Calculated properties

Compound  Space group  Case  Functional  Remark  ²⁹Si isotropic hyperfine coupling constant [MHz]  b(²⁹Si) (A∥ = a + 2b) [MHz]
4H-SiC  -  Be replacing Si (Be_{Si}), 4H polytype, charge 0, spin 1, on the hexagonal site of Si, about Cs symmetry, nucleus: Si with 4 C at 1.87 to 1.90 Å, 1.87 Å from the atom with the most spin, mean of 2 alike, the higher in isotropic coupling's size of 2 such  hybrid DFT (HSE06)  the isotropic part lacks core polarization  13.0  -1.03
β-Si3N4  -  Mg–P defect pair (Mg_{Si}–P_{Si}), charge +1, spin 1, about C1 symmetry, nucleus: Si with 4 N at 1.72 to 1.74 Å, 1.74 Å from the atom with the most spin  r2SCAN on HSE06 geometries  the isotropic part lacks core polarization  14.8  -0.15
diamond cubic Si  Fd-3m, #227  Au–Se defect pair (Au_{Si}–Se_{Si}), charge 0, spin 1/2, about Cs symmetry, nucleus: Si with 4 Si at 2.36 to 2.37 Å, 3.79 Å from the atom with the most spin, mean of 2 alike  hybrid DFT (HSE06)  sensitive to the k-mesh; the isotropic part lacks core polarization  -24.9  -3.93
Si2N2O  Cmc2_1, #36  B–N defect pair (B_{Si}–N_{O}), charge 0, spin 1, about C1 symmetry, nucleus: Si with 4 N at 1.70 to 1.80 Å, 1.8 Å from the atom with the most spin  hybrid DFT (HSE06)  the isotropic part lacks core polarization  21.6  -0.47
α-quartz SiO2  P3221  P on Si's site next to Zr on Si's site, charge 0, spin 1/2, about C1 symmetry, nucleus: Si with 4 O at 1.60 to 1.63 Å, 3.0 Å from the atom with the most spin  PBEsol on HSE06 geometries  this charge is never the stable one; the isotropic part lacks core polarization  -10.4  -0.70
zinc-blende Si0.5Ge0.5  -  Cr replacing Si (Cr_{Si}), an ordered alloy, charge -1, spin 3/2, about C3v symmetry, nucleus: Si with 4 Ge at 2.40 Å, 7.85 Å from the atom with the most spin, mean of 6 alike  PBEsol on HSE06 geometries  may be spin-contaminated; the isotropic part lacks core polarization  0.75  0.29
zircon (ZrSiO4)  -  Al–vacancy defect pair (Al_{Si}–v_{O}), charge 0, spin 1/2, about Cs symmetry, nucleus: Si with 4 O at 1.63 to 1.65 Å, 5.51 Å from the atom with the most spin  r2SCAN on HSE06 geometries  the isotropic part lacks core polarization  -16.7  -0.64
polar orthorhombic HfO2  Pca2_1, #29  Si–Si defect pair (Si_{Hf}–Si_{Hf}), charge +1, spin 1/2, about C1 symmetry, nucleus: Si with 4 O at 1.64 to 1.67 Å, part of the defect, 2.84 Å from the atom with the most spin  r2SCAN on HSE06 geometries  a lower, rearranged state exists; the electron may be partly the host's own; the isotropic part lacks core polarization  3.95  -0.31
HfSiO4  I4_1/amd, #141  Si–Si defect pair (Si_{Hf}–Si_{Hf}), charge -1, spin 1/2, about C1 symmetry, nucleus: Si with 4 O at 1.60 to 1.68 Å, part of the defect, 2.89 Å from the atom with the most spin  r2SCAN on HSE06 geometries  this charge is never the stable one; the isotropic part lacks core polarization  6.85  -1.70